[PBEsol] Mg2AuCd [Fm-3m], (110) surface, 9.4 Å film: surface formation energy = 0.76 J/m^2
[PBEsol] CoFe2Ni(110) [P4/mmm, tetragonal], 8.1 Å film (remark: doubtful: the cells may differ in a second way, such as a distortion that only some of them made, so their differences needn't come from the stated change): surface formation energy = 2.22 J/m^2
[PBEsol] WC-type NW(11-20), 8.5 Å film: surface formation energy = 2.06 J/m^2
[PBE] InLi3(110) [Fm-3m, cubic], 7.0 Å film: surface formation energy = 0.63 J/m^2